formula & space group & case & theory & result & lab value \\
\hline
HfTiH4 & R-3m & - & GGA-PBE & lattice constant a 3.299 Å; lattice constant c 15.40 Å & - \\
Ti$_2$Cl$_3$Br$_3$ & Cm & - & PBE+D3(BJ) & lattice constant a 6.070 Å; lattice constant b 10.66 Å; lattice constant c 6.507 Å; density 3.690 g/cm³; mean distance to the nearest neighbour 2.446 Å; β of the conventional cell 109.2 ° & - \\
Mg$_2$Cd$_2$SeTe$_3$ & Amm2 & P substitutional on Se (P$_{\mathrm{Se}}$), site fraction 1/4 & GGA-PBE & lattice constant a 4.546 Å; lattice constant b 9.038 Å; lattice constant c 12.93 Å; mean distance from the doped site to its 4 nearest neighbours 2.547 Å; change in volume per atom -0.802 % & - \\
rock-salt ScSb & Fm$\bar{3}$m & - & DFT-LDA & lattice constant a 5.741 Å; density 5.853 g/cm³; mean distance to the nearest neighbour 2.870 Å; shortest distance between two atoms 2.870 Å & a = 5.859 Å (NaCl type) \\
InBP$_2$ & P3m1 & Si substitutional on In (Si$_{\mathrm{In}}$), with 11.1% silicon & GGA-PBE & lattice constant a 3.629 Å; lattice constant c 6.306 Å; mean distance from the doped site to its 4 nearest neighbours 2.263 Å; change in volume per atom -2.090 % & - \\
NbMoSe$_4$ & P$\bar{3}$m1 & Ta substitutional on Nb (Ta$_{\mathrm{Nb}}$), with 25% tantalum & PBE+D3(BJ) & lattice constant a 3.350 Å; mean distance from the doped site to its 6 nearest neighbours 2.581 Å; change in volume per atom 0.018 % & - \\
LiOH & P4/nmm & - & r2SCAN+D3(BJ) & lattice constant a 3.486 Å; lattice constant c 4.116 Å & a = 3.549, c = 4.334 Å (tetragonal, single crystal, single-crystal neutron diffraction) \\
Mg$_2$ZnO$_3$ & C2/m & Cd substitutional on Mg (Cd$_{\mathrm{Mg}}$) (site 1 of 2), site fraction 1/12 & GGA-PBEsol & lattice constant a 10.01 Å; lattice constant b 3.018 Å; lattice constant c 8.542 Å; mean distance from the doped site to its 6 nearest neighbours 2.245 Å; change in volume per atom 2.530 % & - \\